First-principles data

## Mo(acac)3 on Mo(110) precovered with 11.4 × 10¹⁴ Si atoms/cm², 1.75 nm² cell, acac: acetylacetonate
rev-vdW-DF2 results
remark: this method missed its lab check on clean surfaces; it binds differently on the clean surface
coverage-induced change in adsorption energy from the clean surface (positive if weaker): 5.17 eV

## CHOH adsorbed on Ru(10-15) precovered with 1.8 (EtCp) per nm², 1.69 nm² cell
r²SCAN+rVV10//rev-vdW-DF2 results
remark: the same calculation in rev-vdW-DF2 missed its lab check on clean surfaces; the clean surface's cell may differ in width
coverage-induced change in adsorption energy from the clean surface (positive if weaker): -0.02 eV

## CH$_3$CH(CH$_3$)OH on Ir(111) with 1.9 hfac nm⁻² preadsorbed, 1.61 nm² cell, hfac: hexafluoroacetylacetonate
RPBE//rev-vdW-DF2 results
remark: the same calculation in rev-vdW-DF2 missed its lab check on clean surfaces; the clean surface's cell may differ in width
coverage-induced change in adsorption energy from the clean surface (positive if weaker): 0.70 eV

## CH3 adsorbed on Rh(211) precovered with 1.7 acac per nm², 1.78 nm² cell, acac: acetylacetonate
RPBE//rev-vdW-DF2 results
remark: the same calculation in rev-vdW-DF2 missed its lab check on clean surfaces; the clean surface's cell may differ in width
coverage-induced change in adsorption energy from the clean surface (positive if weaker): 0.05 eV